r2SCAN meta-GGA run on CsLiI2 (Immm) finished: mean electron effective mass = 0.38 m_e
GGA-PBEsol run on CsNa2F3 (Immm) finished: mean electron effective mass = 0.51 m_e
vdW-DF2 run on SbAsN₂O₂ (P1) finished: mean electron effective mass = 0.51 m_e
r2SCAN meta-GGA run on MoZnInF6 (P312) (remark: doubtful) finished: mean electron effective mass = 0.95 m_e
TM run on K2PbSnAs2 (P3m1) finished: mean electron effective mass = 0.15 m_e
r2SCAN meta-GGA run on Cs2InBr2Cl3 (Fmm2) finished: mean electron effective mass = 0.61 m_e
r2SCAN meta-GGA run on CaBiSbO₄ (C2/m) finished: mean electron effective mass = 0.66 m_e
r2SCAN meta-GGA run on ordered Sc₀.₂₅Ga₀.₂₅Al₀.₅N (Pm) finished: mean electron effective mass = 0.30 m_e
GGA-PBEsol run on Mg₆S₅Se (R3) finished: mean electron effective mass = 0.24 m_e
HSE06 hybrid DFT run on ordered GeS₀.₂₅Se₀.₇₅ (P2₁/m), two-dimensional crystal, 3-layer slab finished: mean electron effective mass = 0.19 m_e
TM run on Sr₂AgSbO₆ (I4/m) finished: mean electron effective mass = 1.12 m_e
GGA-PBEsol run on Pb₄CdS₂Te₃ (Cm) finished: mean electron effective mass = 0.19 m_e
optB86b-vdW run on HfSn₂S₄Se₂ (C2/m), two-dimensional crystal, 2-layer slab finished: mean electron effective mass = 0.62 m_e
GGA-PBEsol run on MgLaInSiO₆ (I4̄) finished: mean electron effective mass = 0.43 m_e
HISS run on ordered In₀.₂Al₀.₈As₀.₈Sb₀.₂ (R3m) (remark: doubtful) finished: mean electron effective mass = 0.12 m_e
AM05 run on ordered ZnSe₀.₅Te₀.₁₂₅S₀.₃₇₅ (R3m) finished: mean electron effective mass = 0.12 m_e